DFT results

formula; symmetry; case; theory; remark; E_form [eV per atom]
Au3CuIn; Pmmn; -; MS-B86bl; doubtful: it includes the strain energy of another functional's geometry; -0.1
SrRuP2O8; C2/m; -; r²SCAN; -; -2.3
CuGa2Te4; I-42m; -; GGA-PBEsol; -; -0.2
BaCu2Rh; R3m; -; r²SCAN+SOC; doubtful: it includes the strain energy of another functional's geometry; -0.1
CCr2Zn; R-3m; -; r²SCAN; -; 0.1
Ni3PdAl4Pb4; P-43m; -; PET-OMat-S (machine-learned potential); -; -0.1
S8SnTaTiV; P2/m; -; r²SCAN+D3(BJ); -; -1.1
Al4Mo; Cm; -; r²SCAN; -; -0.3
I4O3W2; C2/m; sheet, 1-layer; rVV10; -; -1.3
Al8NiRh3; Pm-3m; -; GGA-PBEsol; -; -0.6
Bi2Ge2Se5; Cm; -; LDA; -; -0.3
AgCa4CuN2; Amm2; -; r²SCAN; -; -0.6